Calculated properties

crystal  space group  method  static permittivity, as AMSET was given it  polar phonon's effective energy [meV]
BiSbTe$_{3}$  R3m  phonons at Γ and the response to a field (r2SCAN+rVV10)  104.4  17